1. Cs2PdI6 (I4/mmm), -0.5% (001) biaxial strain: HSE06@PBE calculated electronic band gap 0.80 eV
2. BaCl2 (P-62m): LDA calculated electronic band gap 4.31 eV
3. GeCP2H5I3 (Amm2), constrained to the SnCP2H5I3 lattice: HSE06@PBE calculated electronic band gap 1.59 eV
4. 2H-WTe2, +2.4% (0001) biaxial strain: HSE06@PBE calculated electronic band gap 0.99 eV; vs experiment: WTe2 (1T'): band gap = 0.06 eV (monolayer, film, epitaxial, approximate, spin-orbit gap, STS and ARPES)
5. SrCaPI (Pmm2): HSE calculated electronic band gap 1.46 eV
6. Ge3Si3N8 (R-3m): HSE calculated electronic band gap 3.83 eV
7. CrFe2Al (Fm-3m): GGA-PBEsol calculated electronic band gap 0.00 eV
8. InGaP2 (Pmn21), -2.25% (001) biaxial strain: HSE06@PBE calculated electronic band gap 1.63 eV; vs experiment: InGaP2 (phase not stated): band gap = 1.83 eV (p-type layer in tandem cell)